Formula & Symmetry & Functional & Result \\
\hline
Cs2 Te2 & Pbam, #55 & r2SCAN+rVV10 & average QTAIM atomic volume of Cs 37.3 Å^3; average QTAIM atomic volume of Te 50.2 Å^3 \\
Rh1 Sn1 Te4 & C2/m, #12 & r2SCAN+rVV10 & average QTAIM atomic volume of Rh 17.6 Å^3; average QTAIM atomic volume of Sn 21.0 Å^3; average QTAIM atomic volume of Te 32.5 Å^3 \\
Ba1 Cu2 Eu1 Sb2 & P-3m1, #164 & r2SCAN+rVV10 & average QTAIM atomic volume of Ba 28.1 Å^3; average QTAIM atomic volume of Eu 20.5 Å^3; average QTAIM atomic volume of Cu 19.4 Å^3; average QTAIM atomic volume of Sb 35.3 Å^3 \\
Bi3 Sn1 Te4 Y8 & R-3m, #166 & r2SCAN+rVV10 & average QTAIM atomic volume of Y 17.3 Å^3; average QTAIM atomic volume of Sn 42.5 Å^3; average QTAIM atomic volume of Bi 43.4 Å^3; average QTAIM atomic volume of Te 42.2 Å^3 \\